Simulation summary

At the r2SCAN+rVV10//rev-vdW-DF2 level, surface-bound CCCCC on aluminum-terminated RuAl(100) (remark: the same calculation in rev-vdW-DF2 missed its lab check) shows an E$_{form}$ using CH$_{4}$ gas and H$_{2}$ gas as references of 10.65 eV.
At the HSE06 ΔSCF on r2SCAN+rVV10 geometries level, an O atom (bonded to H and O, and to Hf of the surface; donating an H bond to O) of intact adsorbed H2O2 on amorphous HfO$_{2}$ surface at a coverage of 6.7 OH per nm² (coverage 0.84 per nm²) (remark: not checked against measurements; one small patch, and a learned potential made the glass; less sure, as electrons probably drifted into a level that the hole pulls down) shows an O 1s binding energy shift relative to the O atom bonded to H and O in gas-phase H$_{2}$O$_{2}$ of -2.56 eV.
According to r²SCAN, C on O's site next to interstitial H in HfZrO4 in Pc (polar orthorhombic phase, Hf and Zr in alternate (001) planes, charge -1, on the O site with 2 Hf at 2.12 to 2.24 Å and 2 Zr at 2.15 to 2.26 Å) (remark: such values missed their lab check) has an initial-state ΔBE(O 1s) vs. defect-free crystal (single atom at r = 2.3 Å from defect center) of -0.19 eV, an initial-state ΔBE(O 1s) vs. defect-free crystal (single atom at r = 2.4 Å from defect center) of -0.35 eV, an O 1s core-electron binding energy shift ΔCEBE referenced to defect-free bulk (initial-state model, mean of 2 atoms at a distance of 2.6 Å from the defect centre) of -0.27 eV, an oxygen 1s initial-state core-level shift (CLS) in binding energy with respect to the pristine crystal, for the one atom with the lower value among 2 inequivalent types 3.0 Å from the center of the defect of -0.17 eV, an O 1s BE(defective) − BE(pristine), initial state only, single atom, higher-valued of 2 kinds of site at 3.0 Å from the defect centre of -0.10 eV and an initial-state ΔBE(O 1s) vs. defect-free crystal (single atom at r = 3.1 Å from defect center) of -0.17 eV.
According to DFT-LDA, a 3-layer stack of BN in Ab Bc Ab stacking (sites lettered from the bottom, anions in capitals, doped by two symmetric gates, carriers at 300 K, atoms held fixed) (remark: not checked against measurements; rough if the carriers fill a light pocket) has a height of the Fermi level above the top of the valence band at 3×10¹³ holes per square centimeter of -8 meV, a height of the Fermi level above the top of the valence band at 1×10¹³ holes per square centimeter of 28 meV and a height of the Fermi level above the top of the valence band at 0.3×10¹³ holes per square centimeter of 61 meV.
At the scalar-relativistic CCSD(T) level, a two-atom system of uncharged Ge and Se in free space (lowest electronic state found, relative to the separate atoms) (remark: not checked against measurements) shows a pair potential V(r) at r = 0.7 Å of 554.5 eV, a pair potential V(r) at r = 0.8 Å of 313.0 eV, a pair potential V(r) at r = 0.9 Å of 185.4 eV, a pair potential V(r) at r = 1 Å of 114.3 eV, a pair potential V(r) at r = 1.1 Å of 72.04 eV and a pair potential V(r) at r = 1.2 Å of 45.31 eV.
At the DD-PBE0 level, amorphous InGaZnO4 of low density (5.24 g/cm³) (remark: a learned potential made the glass) shows an ε$_{∞}$ of 3.26.
At the r2SCAN+rVV10 level, a free-standing TiO$_{2}$(100) thin film (rutile, P42/mnm, 6 cation layers) (at -2% biaxial strain, bare) (remark: not checked against measurements) shows a mean cation q$_{Bader}$ (cation layer 1 from the surface, two-face average) of 2.27 e, a mean cation q$_{Bader}$ (cation layer 2 from the surface, two-face average) of 2.35 e and a mean cation q$_{Bader}$ (cation layer 3 from the surface, two-face average) of 2.35 e.
At the PBEsol on r2SCAN geometries level, Co migration by the vacancy mechanism in Ru in P63/mmc (on Ru's site, paired with a vacancy of Ru) shows a magnetic moment of Co in the lowest-energy state of 0.0 μB.
At the r²SCAN level, heavily nitrogen-doped 4H-SiC (P6_3mc) with 1.56% silicon-site substitution (7.6×10²⁰ cm⁻³) (periodic array of neutral dopants, site beside 4 C (quasi-cubic), at the undoped r2SCAN lattice, site symmetry m, no spin-orbit coupling) (remark: not checked against measurements; another form is close in energy, and other methods may prefer it; other states lie between the host-like edges) shows a calculated energy gap change due to doping, between the band edges of host character of -0.078 eV.
According to r2SCAN + T-matrix and Boltzmann transport, an O$_{\mathrm{C}}$ center in carbon in No. 227 (charge -1, 1 unpaired electron, no free-carrier scattering, 1e20 defects/cm³) (remark: this method missed its lab check on dopants that give free carriers; leaves out scattering by the defect's spin or reorientation; rough, as its spin state depends on the k-points) has a κ$_{L}$ (300 K, boundary MFP 20 nm) of 61.9 W/(m K), a κ$_{L}$ (300 K, boundary MFP 100 nm) of 162 W/(m K) and a κ$_{L}$ (300 K, boundary MFP 1000 nm) of 323 W/(m K).
According to ωB97X-D3(BJ), gaseous FeCl2(CO)4⁻ (doublet, anion of: tetracarbonyldichloroiron) has a Fe(center)–Cl(ligand) distance of 2.610 Å, a Fe(center)–C(ligand) distance of 1.852 Å, a θ$_{min}$(C–Fe–C) of 90 degrees, a largest C–Fe–C bond angle of 177 degrees, a narrowest C–Fe–Cl angle of 88 degrees and a largest C–Fe–Cl bond angle of 92 degrees.
At the ωB97M-V//ωB97X-D3(BJ) level, gaseous LaCl3(PH3) (name: trichloro(phosphine)lanthanum) shows a La 5d contribution to the orbital occupied by the extra electron at the optimized anion geometry of 49 %, a La 6s contribution to the orbital occupied by the extra electron at the optimized anion geometry of 28 %, a H 1s contribution to the orbital occupied by the extra electron at the optimized anion geometry of 4 %, a proportion of the added electron's orbital lying outside the occupied shells of the free atoms at the optimized anion geometry of 14 % and a √⟨r²⟩ of the excess-electron orbital at the anion's equilibrium structure of 2.4 Å.
According to transition-state theory on ωB97M(2)//PBE0-D3(BJ), the gas-phase reaction TaCl4(OiPr) → TaHCl4 + Me2CO (remark: not checked against measurements; the saddle lies below the separated products; a structure keeps a stray imaginary mode) has a decadic logarithm of k∞ in s⁻¹ at a temperature of 200 °C of -5.4, a decadic logarithm of k∞ in s⁻¹ at a temperature of 300 °C of -2.2 and a decadic logarithm of k∞ in s⁻¹ at a temperature of 400 °C of 0.1.
At the transition-state theory on RPBE with PBEsol's prefactor level, a lone iridium adatom on Ir(110) (remark: the same calculation in r2SCAN+rVV10 missed its lab check on barriers; the prefactor is assumed, and may be tenfold off) shows a k$_{ex}$ per path, adatom ↔ surface atom (T = 25 °C) of 0.00026 s⁻¹, a k$_{ex}$ per path, adatom ↔ surface atom (T = 100 °C) of 0.36 s⁻¹, a k$_{ex}$ per path, adatom ↔ surface atom (T = 250 °C) of 1300 s⁻¹ and a k$_{ex}$ per path, adatom ↔ surface atom (T = 400 °C) of 130000 s⁻¹.
At the r2SCAN+rVV10 level, single Cr adatom on a free-standing pristine 1T-HfS$_{2}$ monolayer (where it lands, in a periodic sheet of 48 atoms) shows an E$_{HOMO}$ − E$_{vac}$ (atom side) of -4.89 eV and an E$_{LUMO}$ vs. vacuum level on the side with the atom of -4.79 eV.
According to r2SCAN + transition-state theory with a kT/h prefactor, Si• with Ge, O and Si back bonds near the interface of HfO$_{2}$/SiO$_{2}$ on Si$_{0.5}$Ge$_{0.5}$(001) coherently strained to Si (0.4 Å into the Si0.5Ge0.5 from interface 4, the lower (001) face of Si0.5Ge0.5 against SiO2, total charge +1, reaction: Si-H + H on an anion → bare Si + H2) (remark: one path at one site in one model; the same calculation in HSE06 missed its lab check) has a common logarithm of the zero-point-corrected back-reaction rate in s⁻¹ at 125 °C of 4.6 and a common logarithm of the zero-point-corrected back-reaction rate in s⁻¹ at 400 °C of 8.2.